First-principles data

Al(N(CH<sub>3</sub>)<sub>2</sub>)3 + Si<sub>2</sub>H<sub>6</sub> → Al(N(CH<sub>3</sub>)<sub>2</sub>)2(SiH<sub>3</sub>) + SiH<sub>3</sub>N(CH<sub>3</sub>)<sub>2</sub> (silylation, gas phase) by ωB97X-D3(BJ) → r(Al–Si) for the bond formed in the first product 2.43 Å, BO_Mayer(Al–Si) of the new bond in product 1 0.93, q<sub>Hirshfeld</sub>(Al) in product 1 0.47 e, new Si–N bond length in the second product 1.72 Å, Si–N Mayer bond order in the second product (new bond) 1.11, Hirshfeld charge on Si in the second product 0.34 e